Computed values

## Ag2HgO2 (P43212, tetragonal)
r²SCAN results
D_calc: 9.19 g/cm^3
energy relative to the most stable decomposition products: -19 meV per atom
E_coh: 2.65 eV atom⁻¹

## Ga2Si2O7 (C2/c, monoclinic)
r²SCAN results
average volume per atom: 11.1 Å³/atom